First-principles data

Q: What does r2SCAN meta-GGA give for an O vacancy with added NH near the interface of Al2O3 on cation-terminated In0.5Ga0.5As(001) (0.1 Å into the In0.5Ga0.5As from interface 1, the upper cation-terminated (001) face of In0.5Ga0.5As against Al2O3) (remark: one site in one model; shallow levels aren't counted; includes a wider rearrangement of the stack)?
A: The stable charge from the valence band maximum to the conduction band minimum of In0.5Ga0.5As is 0.00 e.